{"compound": "baddeleyite-type hafnia", "system": "In-on-Hf substitution, charge state -1", "method": "PBEsol", "distance from In to O (the 4th nearest O) [Å]": 2.22, "stretching force constant between In and O (the 4th nearest O) [eV/Å²]": 3.2, "distance from In to O (the 5th nearest O) [Å]": 2.25, "stretching force constant between In and O (the 5th nearest O) [eV/Å²]": 2.2, "distance from In to O (the 6th nearest O) [Å]": 2.26, "stretching force constant between In and O (the 6th nearest O) [eV/Å²]": 1.6}
{"compound": "rutile stannic oxide", "space_group": "P4_2/mnm, tetragonal", "system": "In-on-Sn substitution, charge state -1", "method": "PBEsol", "distance from In to O (the 2 nearest O) [Å]": 2.12, "stretching force constant between In and O (the 2 nearest O) [eV/Å²]": 6.4, "distance from In to O (the 3rd to 6th nearest O) [Å]": 2.14, "stretching force constant between In and O (the 3rd to 6th nearest O) [eV/Å²]": 5.7}